Task: estimate the rev-vdW-DF2//r²SCAN+rVV10 result for the reaction HfCp2Me2 → C12H15Hf* + H* (by C-H scission; HfCp2Me2 = bis(cyclopentadienyl)dimethylhafnium) at a full inhibitor layer of acetic acid (bound by AcOH → C2H3O2* + ½ H2; 7.6 per nm²), less one molecule per cell, on clean (0001) surface of ruthenium (in-plane cell area 1.57 nm²) (remark: not checked against measurements; a higher saddle may lie on the way; from a constrained structure, not a true saddle; the inhibitors move aside, over an unknown barrier).
Answer: transition-state energy (relative to the separated reactants) 2.70 eV, activation barrier (from the adsorbed state) 3.12 eV and shift of the transition-state energy by the inhibitor (inhibited less uninhibited surface, each at its best site) 3.73 eV

Task: estimate the transition-state theory on r²SCAN+rVV10 result for the reaction Ru(tmm)(CO)3 → Ru(tmm)(CO)2* + CO* (Ru(tmm)(CO)3 = tricarbonyl(trimethylenemethane)ruthenium) at a full inhibitor layer of phenylphosphonic acid (bound by PhPO3H2 → PC6H6O3* + ½ H2; 4.5 per nm²) on bare TiN(100) surface (A = 1.78 nm², P = 10 Pa) (remark: not checked against measurements; from a constrained structure, not a true saddle; its electronic state is in doubt; with estimated vibrations).
Answer: Arrhenius activation energy of the reaction from the adsorbed state (250 °C) 4.15 eV, log10 of the prefactor of the reaction from the adsorbed state in s⁻¹ (250 °C) 11.3 and log10 of the rate constant of the reaction from the adsorbed state in s⁻¹ (250 °C) -28.7

Q: What does transition-state theory on r²SCAN+rVV10 give for the reaction [C2H2N3]* + HfCp(NMe2)3 → NMe2* + [C2H2N3]Hf(C5H5)(NMe2)2* (HfCp(NMe2)3 = (cyclopentadienyl)tris(dimethylamido)hafnium) at a full inhibitor layer of 1,2,4-triazole (bound by triazole + OH* → C2H2N3* + H2O; 4.2 per nm²) on amorphous HfO2 with 6.7 OH per nm² (1.19 nm² cell, gas at 10 Pa) (remark: not checked against measurements; an unconfirmed saddle; one patch of a glass that a learned potential made; the product can fall back, so it assumes a further step that takes 1 s; with estimated vibrations)?
A: The log10 of the net rate per site in s⁻¹, ignoring competing reactions (150 °C) is -20.0, the log10 of the net rate per site in s⁻¹, ignoring competing reactions (250 °C) is -17.5 and the log10 of the net rate per site in s⁻¹, ignoring competing reactions (350 °C) is -16.4.

Q: What does r²SCAN+rVV10 give for HfCl4 adsorbed on a full inhibitor layer of butanethiol (bound by BuSH → C4H9S* + ½ H2; 5.6 per nm²), less one molecule per cell, on clean (110) surface of copper (in-plane cell area 1.08 nm²) (remark: not checked against measurements)?
A: The molecular adsorption energy (negative if bound) is -0.49 eV.

Task: estimate the transition-state theory on r²SCAN+rVV10 result for the reaction O-H* + RuCpEt(CO)2 → O-Ru(C5H5)(CO)2* + C2H6 (RuCpEt(CO)2 = dicarbonyl(cyclopentadienyl)(ethyl)ruthenium) at a full inhibitor layer of acetic acid (bound by AcOH + OH* → C2H3O2* + H2O; 3.4 per nm²) on amorphous SiO2 with 4.1 OH/nm² (A = 1.45 nm², P = 10 Pa) (remark: not checked against measurements; a higher saddle may lie on the way; a spectator ligand has slipped on or left its metal; an unconfirmed saddle; one patch of a glass that a learned potential made; the slab has a lower form; with estimated vibrations).
Answer: log10 of the prefactor of the reaction from the adsorbed state in s⁻¹ (250 °C) 12.8 and log10 of the rate constant of the reaction from the adsorbed state in s⁻¹ (250 °C) -17.6

Q: What does optB88-vdW//r²SCAN+rVV10 give for the reaction Mo(NMe2)4 → C8H23MoN4* + H* (by C-H scission; Mo(NMe2)4 = tetrakis(dimethylamido)molybdenum) at a full inhibitor layer of butanethiol (bound by BuSH → C4H9S* + ½ H2; 6.1 per nm²), less one molecule per cell, on clean (110) surface of tungsten (in-plane cell area 1.48 nm²) (remark: not checked against measurements; from a constrained structure, not a true saddle; the reference layer relaxed to a lower form)?
A: The transition-state energy (relative to the separated reactants) is 3.66 eV, the activation barrier (from the adsorbed state) is 4.45 eV and the shift of the transition-state energy by the inhibitor (inhibited less uninhibited surface, each at its best site) is 7.30 eV.